First-principles data

Task: estimate the HSE result for Mg on Si's site next to interstitial Li in α-quartz SiO2 (P3221) (charge 0, spin 1/2, about C1 symmetry, nucleus: O with 2 Si at 1.59 to 1.63 Å, 2.53 Å from the atom with the most spin).
Answer: isotropic part of the ¹⁷O hyperfine tensor -1.72 MHz, axial component of the ¹⁷O hyperfine tensor, (A∥ − A_iso)/2 -8.48 MHz, ¹⁷O quadrupole coupling constant -5.10 MHz, asymmetry parameter of the electric-field-gradient (EFG) tensor 0.29, net unpaired spin inside the atomic Voronoi polyhedron 0.043 electrons and integrated s spin density inside the atomic PAW sphere 0.001 electrons